ordered PtGe₀.₅Si₀.₅ (Pmn2₁), +1% (010) biaxial strain, out-of-plane dimension fixed
functional: PET-OMat-S (machine-learned potential)
energy relative to the unstrained cell: 3.414 meV/atom
mean in-plane stress, positive in tension: 3.266 GPa

intermetallic LiRuPb₂ (Fm3̄m)
functional: MS2
volume: 18.8 Å³/atom

titanium molybdenum niobium sulfide (TiMo₂NbS₈) (P3m1)
functional: LDA
density of states within about 0.4 eV of the Fermi level: 0.316 states/eV per atom

rock salt barium oxide (Fm3̄m)
functional: HSE06@PBE
computed smallest direct gap: 3.490 eV
lab value: smallest direct gap 3.98 eV (NaCl type, single crystal, 2 K, direct gap at X point)

W2MoSi6 (C2/m), +0.5% biaxial strain in the (010) plane
functional: PBEsol
density of states within about 0.2 eV of the Fermi level: 0.089 states/eV per atom
energy relative to the unstrained cell: 1.065 meV/atom
mean in-plane stress, positive in tension: 2.623 GPa

BiSbI (Cm)
functional: PBE+D3(BJ)
formation energy: -0.25 eV/atom

rutile hafnium oxide (P4₂/mnm), uniaxial strain ε = +2% along [110]
functional: PBEsol
energy relative to the unstrained cell: 6.006 meV/atom
uniaxial stress, positive in tension: 7.566 GPa

Ba2LaRuO6 (P-1), -1% uniaxial strain along [100]
functional: WC
magnetic moment: 0.30 μB/atom

ordered Cd₀.₅Zn₀.₅S (P3m1)
functional: PBEsol
energy relative to the R3m structure: 0.95 meV/atom

ordered CdS₀.₅Se₀.₅ (P3m1), (0001) in-plane biaxial strain of +1.5%
functional: Stillinger-Weber (force field)
remark: without LO-TO splitting
highest zone-center phonon: 356 cm-1

ordered Ga₀.₄Al₀.₆P₀.₆As₀.₄ (Imm2)
functional: HSE06@PBE
computed band gap: 2.17 eV

ordered Al₀.₇₅In₀.₂₅P (P4̄3m), (001) in-plane biaxial strain of +1%
functional: PBEsol
remark: without LO-TO splitting
highest zone-center phonon: 418 cm-1